DFT results

crystal	symmetry	case	theory	remark	result
GaAs (F-43m) with Mg on 6.25% of the Ga sites (1.4×10²¹ cm⁻³)	-	periodic array of neutral dopants, at the undoped r2SCAN lattice, no spin-orbit coupling	DFT (r2SCAN)	the same calculation in HSE06 missed its lab check	calculated shift in band-gap energy when the undoped host is given as many holes, balanced by a uniform negative background charge 0.012 eV; upward shift of the absorption onset energy (pristine host, same hole density, uniform neutralising background) 0.650 eV; optical mass of the pristine host at the same hole density with compensating jellium 0.439 m_e; unscreened plasma energy of the undoped host at the same hole concentration with a jellium background 2.08 eV
gas-phase reaction GaMe2(iBu) → GaHMe2 + Me2C=CH2	-	-	transition-state theory on r²SCAN-D4//PBE0-D3(BJ)	not checked against measurements	log10 of the high-pressure-limit rate constant in s⁻¹ at 200 °C -0.2; log10 of the high-pressure-limit rate constant in s⁻¹ at 300 °C 2.1; log10 of the high-pressure-limit rate constant in s⁻¹ at 400 °C 3.7
theta-Al2O3	-	vacancy on the Al sublattice (V_Al), charge 0, spin 3/2, on the Al site with 4 O at a mean 1.77 Å, about C2 symmetry, nucleus: Al with 6 O at 1.86 to 2.03 Å, 4.35 Å from the atom with the most spin, mean of 2 alike	hybrid DFT (HSE06)	the ground state is unsure; the isotropic part lacks core polarization	²⁷Al isotropic hyperfine coupling constant -3.62 MHz; ²⁷Al dipolar hyperfine coupling b (A∥ = a_iso + 2b) 0.29 MHz
otherwise H-covered Ge(001)-2×1, strained by −1.5% in its plane	-	reaction Cl* + H* → HCl(g) (recombinative desorption) at the two atoms of one dimer (Ge-Cl and Ge-H), 2.48 nm² cell	r²SCAN+rVV10	not checked against measurements	reaction energy ΔEr to the isolated products 2.11 eV; ΔE_rxn (adsorbed products, before desorption) 1.79 eV; desorption energy of the gaseous product 0.32 eV
the reaction Al(CH3CH(CH2)CH3)2Cl* → Al(CH3CH(CH2)CH3)2* + Cl* on Al/Ni-terminated NiAl(110)	-	-	r²SCAN+rVV10//rev-vdW-DF2	the same calculation in rev-vdW-DF2 missed its lab check; the saddle has no imaginary mode on a rigid slab	Ea from the adsorbed reactant 0.20 eV; transition-state energy referenced to the vapor-phase reactant -1.46 eV
amorphous InGaZnO4	-	O atom (bonded to 2 In, 1 Ga and 1 Zn; 2.68 Å from the defect) at interstitial H (charge -1; as H on metal; nearest metals Zn at 1.6 Å, Ga at 1.8 Å, Ga at 2.7 Å, In at 3.1 Å and Ga at 3.3 Å)	LAK on r²SCAN geometries	such values missed their lab check; a learned potential made the glass; usually not the lowest form at this charge	C_Q(¹⁷O) -2.90 MHz
amorphous In-Ga oxide (In:Ga = 1:5)	-	Ga atom (bonded to 4 O; 3.14 Å from the defect) at interstitial H (charge -1; as H on metal; nearest metals Ga at 1.7 Å, In at 2.3 Å, Ga at 2.5 Å, In at 2.8 Å and In at 3.1 Å)	HSE06 on r²SCAN geometries	such values missed their lab check; a learned potential made the glass; usually not the lowest form at this charge	⁷¹Ga quadrupolar coupling constant C_Q 26.5 MHz
W-substitutional Fe in freestanding ML 2H-WS2	-	-	rev-vdW-DF2	such values missed their lab check	E(-/2-) - E_VBM 2.38 eV; E_CBM - E(-/2-) -0.52 eV; ε(-1/-2) − E_vac -3.55 eV
atomic Cl adsorbed on β-Si3N4(0001) with 6.0 Cl and 6.0 NH per nm²	-	coverage of 0.67 nm⁻²	r²SCAN+rVV10	-	shortest bond from adsorbed Cl to substrate Cl 2.61 Å; shortest N-H···Cl hydrogen bond length, from surface H to acceptor Cl 2.38 Å
the reaction Mo((CH3)3CN)(N(CH3)2)* → Mo((CH3)3CN)* + N(CH3)2* on Mo(321)	-	-	harmonic transition-state theory on rev-vdW-DF2	this method missed its lab check on barriers; a ligand is bound by another atom than usual	log10 of the forward rate coefficient in s⁻¹ at 200 °C 4.4; log10 of the forward rate coefficient in s⁻¹ at 300 °C 6.1; log10 of the forward rate coefficient in s⁻¹ at 400 °C 7.2
CdTe	F-43m	Cu substituting for Cd at the (111) coherent twin boundary, rotation twin, q = -1	PBEsol on r²SCAN geometries	not checked against measurements	dopant segregation energy at the site closest to the fault plane, taken from the side of the polar fault with the lower dopant energy, negative values meaning segregation is favored 0.023 eV; dopant segregation energy at the most favorable site near the fault, taken from the side of the polar fault with the lower dopant energy, negative values meaning segregation is favored 0.001 eV
the gas-phase dissociative ionization e⁻ + TiCl(NH3) → Ti(NH3)⁺ + Cl + 2 e⁻	-	-	PBE0-D3(BJ)//ωB97X-D3(BJ)	not checked against measurements; a ground state's spin is unsure	thermochemical threshold Eth(0 K) 10.12 eV